β-Si3N4(0001) substrate with reactive-site densities of 6.0 NH2/nm² and 6.0 NH/nm², reaction N-H* + MoF6 → N-MoF5* + HF (first ligand exchange), periodic surface cell, 1.50 nm²
functional: HSE06-D3(BJ)//r2SCAN+rVV10
remark: not checked against measurements
pre-reaction adsorption energy, negative when bound: -1.04 eV

alpha-quartz SiO2 [P3221], point defect Cu_i, charge 0, spin 1/2, about C2 symmetry, nucleus: O with 2 Si at 1.60 to 1.64 Å, 3.56 Å from the atom with the most spin, mean of 2 alike
functional: hybrid DFT (HSE06)
remark: this charge is never the stable one
¹⁷O Fermi contact term: -10.1 MHz
¹⁷O dipolar hyperfine coupling T (A∥ = a_iso + 2T): -1.63 MHz
quadrupolar coupling constant χ of oxygen-17: -5.46 MHz
EFG asymmetry (Vxx − Vyy)/Vzz: 0.43
Voronoi atomic spin population ρ: 0.011 electrons
s-projected spin magnetization within the atom's PAW sphere: 0.001 electrons

polar orthorhombic (Pca21) HfO2 with Gd on 12.5% of the cation sites, Ge on 6.25% of the cation sites and compensating vacancies on 3.12% of the O sites, stress-free, one quasi-random Hf26Gd4Ge2O62 cell
functional: r2SCAN+rVV10
mean Z* of Gd: 4.04 e
mean Z* of Hf: 5.15 e
mean Z* of Ge: 3.89 e
mean Z* of O: -2.55 e

sublimation 1/2 Mg2(iPr-amd)4(s) → MgC16H34N4(g), molecular crystal, SG C2/c, 2 f.u./primitive cell
functional: rev-vdW-DF2
remark: this method missed its lab check on differences between like compounds; this functional's sublimation energies depend on the pseudopotentials
E_sub (no ZPE or thermal corrections): 140.7 kJ mol⁻¹
enthalpy of sublimation at 298 K, estimated as the static sublimation energy minus 2RT: 135.7 kJ mol⁻¹

bixbyite In2O3 [Ia-3], Ge_In-F_i associate, global-minimum configuration found for each charge state
functional: DD-r2SCAN
remark: not checked against measurements
relaxation volume ΔV_rel of the 0 charge state: -4.7 Å^3
minimum dE_f/dε over defect orientations for biaxial tensile strain in the (001) plane, charge state 0: 38 meV/%
max. slope of formation energy vs. (001) biaxial tensile strain across orientational variants of the defect, charge 0: 73 meV/%
strain derivative of the defect formation energy for uniaxial stress along [110] (tensile strain positive), charge state 0, minimum over defect orientations: -34 meV/%
rate of change of the formation energy with uniaxial-stress tensile strain along [110], q = 0, highest value over orientations: 64 meV/%

H_i near the a-Al2O3/a-InGaZn4O7 interface, 4.0 Å inside a-Al2O3 from interface 1, coordinated by 1 O (q = +1) or 2 Al (q = -1)
functional: hybrid DFT (HSE06)
remark: one site in one model; one charge is only metastable; this method missed its lab check; includes rebonding
1D configuration coordinate offset ΔQ, charge states +1/-1: 7.5 amu^½ Å

amorphous Ga-Zn mixed oxide with a molar Ga-to-Zn ratio of 2:1, Ga atom (bonded to 4 O at 1.81 to 1.89 Å), defect-free, melt-quenched sample 2
functional: LAK on r2SCAN geometries
remark: such values missed their lab check; a learned potential made the glass
⁷¹Ga quadrupolar coupling constant C_Q: 15.5 MHz

the reaction SiF* + H* → HF* + Si* on Si-terminated hexagonal MoSi2(10-11)
functional: harmonic transition-state theory on r2SCAN+rVV10//rev-vdW-DF2
remark: the same calculation in rev-vdW-DF2 missed its lab check on barriers
log10 of the forward rate constant in s⁻¹ at 200 °C, per site at unit coverages: -9.9
log10 of the forward rate constant in s⁻¹ at 300 °C, per site at unit coverages: -5.8
log10 of the forward rate constant in s⁻¹ at 400 °C, per site at unit coverages: -3.0
log10 kb (s⁻¹ per site, unit coverages) at 300 °C: 7.9